1. (311)-oriented BaSe2S surface in Cmm2: r²SCAN+rVV10 surface energy 0.57 J/m²
2. CsCr3H10 in C2/m: r2SCAN meta-GGA net moment 0.00 μB per atom
3. Li2MoTe3 in Cmc2_1: r2SCAN meta-GGA net moment 0.00 μB per atom
4. Mn2TcO6 in P-31m: r2SCAN meta-GGA density 5.84 g/cm³, energy above competing phases -4 meV/atom, cohesive energy 5.21 eV/atom
5. Sr3Sc2Si3O12 in Ia-3d: r2SCAN meta-GGA volume 12.3 Å³ per atom
6. Ag2TaXeF11 in C2/c: r²SCAN+rVV10 density 5.29 g/cm³, energy above competing phases 16 meV/atom, cohesive energy 3.69 eV/atom
7. Hf2NbO6 in P2_1/c: r2SCAN meta-GGA volume 12.3 Å³ per atom
8. PdSiSe3 in C2/m: r²SCAN+rVV10 theoretical band gap 1.13 eV